Within SCAN+rVV10, neutral V_Ca in hexagonal calcium carbide CaC6 (P63/mmc) (42-site supercell) is found to have a DOS within ~0.4 eV of EF of 0.198 states/eV per atom. Neutral C_Bi in tetragonal MgLa2CBi (P4/mmm) (40-site supercell) was studied in DFT (PBEsol) (remark: doubtful), where its DOS within ~0.4 eV of EF equals 0.440 states/eV per atom. A neutral Y interstitial in Y4CNSe2 (P2/m) (32-atom cell) was studied in HSE06 hybrid DFT, where its DOS within ~0.4 eV of EF equals 0.238 states/eV per atom. trigonal Y-Sc-Ga compound Y2ScGa6 (P-31m) was studied in HSE12, where its DOS within ~0.4 eV of EF equals 0.336 states/eV per atom. Within HSE06 hybrid DFT, tetragonal Ni5SiAs (P4/mmm) is found to have a DOS within ~0.4 eV of EF of 0.377 states/eV per atom. A neutral Mn-on-In antisite in MnCu4In (P63mc) (36-atom cell) was studied in r2SCAN meta-GGA, where its DOS within ~0.4 eV of EF equals 0.337 states/eV per atom, its spin polarization near the Fermi level equals -1.57 %, its net μ_spin per cell equals 30.28 μB and its highest spin moment of any atom equals 4.307 μB. Within HSE06 hybrid DFT, hexagonal Mg-Sc-Rh compound Mg3Sc3Rh2 (P-62m) is found to have a DOS within ~0.4 eV of EF of 0.511 states/eV per atom. Within DFT (PBEsol), Cd_Si in Mn5Si3-type Y5Si3 (1 in every 18 substituted) is found to have a DOS within ~0.4 eV of EF of 0.737 states/eV per atom. Within r2SCAN+SOC, orthorhombic Au-Al compound AuAl (Pnma) is found to have a DOS within ~0.4 eV of EF of 0.228 states/eV per atom. Hf substituting for Zr in CrZrCN (R3m) (14.3% Hf) was studied in r2SCAN meta-GGA (remark: not the ground state), where its DOS within ~0.4 eV of EF equals 0.279 states/eV per atom, its spin polarization near the Fermi level equals 60.19 %, its net μ_spin per cell equals 19.02 μB and its highest spin moment of any atom equals 2.518 μB. Within DFT (PBEsol), tetragonal Nb-Pt-Al compound Nb2Pt9Al (P4/mmm) is found to have a DOS within ~0.4 eV of EF of 0.738 states/eV per atom. Within DFT (PBEsol), Fe3PtPdNi3 (P4mm) is found to have a DOS within ~0.4 eV of EF of 1.003 states/eV per atom, a spin polarization near the Fermi level of -42.86 % and a highest spin moment of any atom of 2.932 μB. As substituting for Si (site 2 of 2) in YSi3 (I4/mmm) (1 in 24) was studied in HISS, where its DOS within ~0.4 eV of EF equals 0.291 states/eV per atom. Within HISS, Ru substituting for Ir in TiIrAl5 (P4/mmm) (1 in 4) is found to have a DOS within ~0.4 eV of EF of 0.266 states/eV per atom. Nb_Mo in tetragonal Ti-Mo-Ru-Co compound Ti3MoRuCo (P4mm) (1 in every 4 substituted) was studied in MS1, where its DOS within ~0.4 eV of EF equals 0.769 states/eV per atom. Ta_Nb in rhombohedral hafnium niobium nitride Hf3NbN4 (R-3m) (1 in every 4 substituted) was studied in HISS, where its DOS within ~0.4 eV of EF equals 0.253 states/eV per atom.